First-principles data

| Crystal | Space group | Case | Functional | Remark | Result |
|---|---|---|---|---|---|
| ilmenite-type NiTiO$_3$ | - | -1.5% [0001] uniaxial strain | SevenNet-l3i5 (machine-learned potential) | not the ground state | strain energy per atom 1.296 meV/atom; longitudinal stress in uniaxial tension (+) or compression (−) -2.653 GPa |
| In$_6$PSb$_5$ | C222, #21 | under +6.75% shear between [100] and [010] | Hartree-Fock | - | strain energy per atom 21.72 meV/atom; shear component of the stress tensor 2.922 GPa |
| ordered ZnS0.25Se0.25Te0.5 | Cm, monoclinic | uniaxial [010] strain of -3% | PET-OMat-S (machine-learned potential) | - | strain energy per atom 4.882 meV/atom; longitudinal stress in uniaxial tension (+) or compression (−) -2.088 GPa |
| Mg2AlGa3O8 | R-3m | +1.5% shear strain between [11-20] and [1-100] | MS1 | - | strain energy per atom 0.839 meV/atom; shear component of the stress tensor 1.691 GPa |
| Hf$_2$ZrS$_6$ | Cm, #8 | +2% strain along [100], no Poisson relaxation | PBEsol | - | strain energy per atom 3.412 meV/atom; longitudinal stress in uniaxial tension (+) or compression (−) 2.476 GPa |
| Ba$_4$Zr$_3$PbO$_{12}$ | Im-3m, #229 | +1.6% strain along [111], no Poisson relaxation | SevenNet-l3i5 (machine-learned potential) | - | strain energy per atom 2.936 meV/atom; longitudinal stress in uniaxial tension (+) or compression (−) 3.718 GPa |
| MgGaAlSeS$_2$Te | P1, #1 | under biaxial strain of +0.8% in the (001) plane | LDA | - | strain energy per atom 0.476 meV/atom; mean in-plane stress (negative in compression) 0.354 GPa |
| Sr6Bi3IBr2 | C2/m | +4.5% biaxial strain in the (001) plane, other dimensions held | PBEsol | - | strain energy per atom 26.76 meV/atom; mean in-plane stress (negative in compression) 2.333 GPa |
| hexagonal Sb2Te | P-3m1 | +3% biaxial strain in the (0001) plane | HSE06+D3(BJ) | - | strain energy per atom 14.51 meV/atom; mean in-plane stress (negative in compression) 2.576 GPa |
| CaSnS$_2$ | P4/mmm, #123 | under biaxial strain of -1.5% in the (001) plane | B3LYP | - | strain energy per atom 5.306 meV/atom; mean in-plane stress (negative in compression) -2.148 GPa |
| Ga$_3$AlP$_4$ | P-4m2, #115 | under biaxial strain of -0.75% in the (001) plane | BEEF-vdW | - | strain energy per atom 1.057 meV/atom; mean in-plane stress (negative in compression) -1.011 GPa |
| InTaO4 | C2/m | -0.75% uniaxial strain along [010] | r²SCAN | - | strain energy per atom 0.588 meV/atom; longitudinal stress in uniaxial tension (+) or compression (−) -1.767 GPa |
| HfCoZn | Cmcm | +1.5% uniaxial strain along [100] | SevenNet-l3i5 (machine-learned potential) | - | strain energy per atom 1.298 meV/atom; longitudinal stress in uniaxial tension (+) or compression (−) 1.853 GPa |
| BeZnSe$_2$ | P-4m2, #115 | +2% [001] uniaxial strain | CHGNet 0.3.0 (machine-learned potential) | - | strain energy per atom 0.994 meV/atom; longitudinal stress in uniaxial tension (+) or compression (−) 0.697 GPa |
| Al3P2As | I-4m2 | +1% biaxial strain in the (110) plane | PET-OMat-S (machine-learned potential) | - | strain energy per atom 1.570 meV/atom; mean in-plane stress (negative in compression) 1.155 GPa |
| CsAgPo | P4/nmm, #129 | under biaxial strain of +1% in the (001) plane | PBEsol+D3(BJ)-ATM+SOC | - | strain energy per atom 0.653 meV/atom; mean in-plane stress (negative in compression) 0.302 GPa |
| GaAl$_3$N$_4$ | P-43m, #215 | under biaxial strain of -0.75% in the (111) plane | PET-OMAD-S+D3(BJ) (machine-learned potential) | - | strain energy per atom 1.733 meV/atom; mean in-plane stress (negative in compression) -3.575 GPa |
| KNa$_4$CuO$_2$Se | P4/mmm, #123 | +1.5% [001] uniaxial strain | r²SCAN | - | strain energy per atom 1.192 meV/atom; longitudinal stress in uniaxial tension (+) or compression (−) 1.201 GPa |
| In3AlP3As | Amm2 | -1.2% biaxial strain in the (010) plane | PBEsol | - | strain energy per atom 2.959 meV/atom; mean in-plane stress (negative in compression) -1.609 GPa |
| pyrochlore Lu$_2$Ti$_2$O$_7$ | Fd-3m, #227 | -1% [001] uniaxial strain | PET-OMAD-S+D3(BJ) (machine-learned potential) | - | strain energy per atom 1.092 meV/atom; longitudinal stress in uniaxial tension (+) or compression (−) -3.108 GPa |
| SnCd4Se5 | I-4 | +3% biaxial strain in the (001) plane, other dimensions held | LDA | - | strain energy per atom 16.61 meV/atom; mean in-plane stress (negative in compression) 2.835 GPa |
| Mg2SeTe | I-42d | +2.4% biaxial strain in the (001) plane, other dimensions held | vdW-DF-cx | - | strain energy per atom 9.243 meV/atom; mean in-plane stress (negative in compression) 1.892 GPa |
| Sb$_2$Se$_2$Te | R3m, #160 | -3% strain along [0001], no Poisson relaxation | PET-OMat-S+D3(BJ) (machine-learned potential) | - | strain energy per atom 3.746 meV/atom; longitudinal stress in uniaxial tension (+) or compression (−) -1.461 GPa |
| Cu$_2$CrS$_4$ | P-42m, #111 | biaxially strained by +2% in the (001) plane, cell otherwise fixed | rVV10 | - | strain energy per atom 6.012 meV/atom; mean in-plane stress (negative in compression) 2.247 GPa |
| rock salt GaN | Fm-3m, #225 | under biaxial strain of -3% in the (111) plane | PET-OMat-S+D3(BJ) (machine-learned potential) | - | strain energy per atom 30.38 meV/atom; mean in-plane stress (negative in compression) -17.97 GPa |
| Li$_3$MoO$_3$F$_3$ | R3, #146 | under biaxial strain of +2% in the (0001) plane | PBEsol | - | strain energy per atom 3.383 meV/atom; mean in-plane stress (negative in compression) 2.566 GPa |
| Li2ThSnSe4 | P2/m | -2% biaxial strain in the (001) plane | PET-OMat-S+D3(BJ) (machine-learned potential) | - | strain energy per atom 4.945 meV/atom; mean in-plane stress (negative in compression) -1.707 GPa |
| Zn$_2$TeSe | Cm, #8 | under biaxial strain of +2.4% in the (001) plane | Stillinger-Weber (force field) | - | strain energy per atom 3.800 meV/atom; mean in-plane stress (negative in compression) 0.778 GPa |
| Sr$_6$S$_5$Se | C2/m, #12 | under biaxial strain of +1.5% in the (001) plane | PBEsol | - | strain energy per atom 3.402 meV/atom; mean in-plane stress (negative in compression) 1.319 GPa |
| InNbO$_4$ | Pnc2, #30 | under biaxial strain of +2.4% in the (001) plane | PET-OMat-S (machine-learned potential) | - | strain energy per atom 11.39 meV/atom; mean in-plane stress (negative in compression) 5.907 GPa |
| Cu$_3$Ni$_3$Sn$_2$ | Fmmm, #69 | biaxially strained by +3% in the (100) plane, cell otherwise fixed | PET-OMat-S (machine-learned potential) | - | strain energy per atom 20.16 meV/atom; mean in-plane stress (negative in compression) 7.385 GPa |
| Ta$_3$Pd$_2$ | I4/mmm, #139 | under biaxial strain of -2% in the (001) plane | r2SCAN+SOC | doubtful | strain energy per atom 11.04 meV/atom |